Simulation summary

When CaPaCl$_6$ [#12] is calculated with r2SCAN+rVV10, the nearest-neighbour Pa–Cl distance is 2.64 angstrom and the nearest-neighbour Ca–Cl distance is 2.72 angstrom.